Computed values

MgCd2S3 in Cmc21
functional: r2SCAN's bands fitted to HSE06's (with spin-orbit coupling)
bandgap of the input band structure (HSE06 with SOC): 2.96 eV

CsSnSe3 in P-1
functional: r2SCAN's bands fitted to HSE06's (with spin-orbit coupling)
bandgap of the input band structure (HSE06 with SOC): 1.89 eV

Pb5Ti5O14 in P1
functional: r2SCAN's bands fitted to HSE06's (with spin-orbit coupling)
bandgap of the input band structure (HSE06 with SOC): 1.42 eV

InGa2Sb3 in Cc
functional: r2SCAN's bands fitted to HSE06's (with spin-orbit coupling)
bandgap of the input band structure (HSE06 with SOC): 0.40 eV